Calculations on the Y-vacancy pair (Y(Ge)–V(O)) in alpha-quartz germanium(IV) oxide [P3121] (charge 0, spin 1/2, about C1 symmetry, nucleus: Ge with 3 O at 1.77 to 1.82 Å, with the most spin) with PBEsol on HSE06 geometries (remark: this charge is never the stable one; the isotropic part lacks core polarization) yield an isotropic ⁷³Ge hyperfine coupling a of -638 MHz and an axial ⁷³Ge hyperfine coupling b (A∥ = a + 2b) of -17.6 MHz.
With HSE, we obtain for Co on Si's site in zinc-blende SiGe [F-43m] (an ordered alloy, charge -2, spin 3/2, about Td symmetry, nucleus: Ge with 1 Co at 2.36 Å and 3 Si at 2.39 Å, 2.36 Å from the atom with the most spin, mean of 4 alike) (remark: the isotropic part lacks core polarization) an isotropic ⁷³Ge hyperfine coupling a of -5.72 MHz and an axial ⁷³Ge hyperfine coupling b (A∥ = a + 2b) of -0.12 MHz.
With HSE, we obtain for interstitial Zn in diamond-cubic Ge [Fd-3m] (at the measured lattice, charge +1, spin 1/2, about Td symmetry, nucleus: Ge with 4 Ge at 2.44 to 2.45 Å, 10.11 Å from the atom with the most spin, mean of 12 alike) (remark: probably depends on the cell's size; the isotropic part lacks core polarization) an isotropic ⁷³Ge hyperfine coupling a of -2.70 MHz and an axial ⁷³Ge hyperfine coupling b (A∥ = a + 2b) of -0.12 MHz.